Simulation summary

According to PET-OMAD-S (machine-learned potential), ordered Ta$_{0.5}$Nb$_{0.5}$C [P$\bar{6}$] ((10$\bar{1}$0) plane strained biaxially by -3%) has a strain energy per atom of 33.43 meV atom⁻¹ and a direction-averaged in-plane stress σ$_{ip}$ (positive for tension) of -15.16 GPa.

At the MACE-MPA-0 (machine-learned potential) level, WVSb2 [P-6m2] (remark: doubtful: it relaxed to a cell whose proportions differ from the given one's by over 8%) shows a bulk elastic modulus of 95 GPa.

According to WC, an atomically thin sheet of CdSeMoO$_6$ (biaxial strain ε$_∥$ = -3%) has an ionization potential of 8.3 eV.

According to PET-OMat-S (machine-learned potential), 15R-zinc sulfide (input structure: variant 2 in space group R3m) has an E − E(R3m, form 1) of 0.050 meV atom⁻¹.

According to PBE+D3(BJ), HfTi4Se10 [P-3m1] (+1.6% biaxial strain in the (0001) plane) has a relative change in the (0001) interplanar spacing of -0.789 %.

At the MACE-MPA-0 (machine-learned potential) level, BiRuO$_3$ [R3c] ((0001) plane strained biaxially by +3%) shows an average volume per atom of 13 Å^3/atom.

According to GGA-PBE, Cs$_4$SnWCl$_{12}$ [P4/mmm] has an average volume per atom of 34 Å^3/atom.

At the WC level, Sr$_2$ZnH$_6$ [I4/mmm] (remark: doubtful: it includes the strain energy of another functional's geometry) shows a formation energy from the elements of -0.5 eV per atom.